Formula	Symmetry	System	Method	Remark	Result
SiSe<sub>2</sub>	P-3m1, No. 164	(0001)-plane biaxial strain: +0.75%	TASK	-	directionally averaged hole effective mass (harmonic mean) 0.397 m_0
Ag<sub>3</sub>AuSb<sub>4</sub>Te<sub>4</sub>	P-1, No. 2	P-1 atomic arrangement with 50% mixed pairs	r²SCAN	-	DOS within ~0.4 eV of E<sub>F</sub> 0.275 states/eV per atom
FeBi<sub>2</sub>O<sub>6</sub>	Pnnm, No. 58	external pressure of 10 GPa	r²SCAN	-	DOS within ~0.4 eV of E<sub>F</sub> 0.276 states/eV per atom; electron spin polarization in an energy window around E<sub>F</sub> -8.19 %; max. atomic spin moment m<sub>s</sub> 1.337 μ_B
Mn<sub>4</sub>Fe<sub>2</sub>GaSn	Pmmm, No. 47	-	DFT-LDA	doubtful: it includes the strain energy of another functional's geometry	formation energy 0.13 eV/atom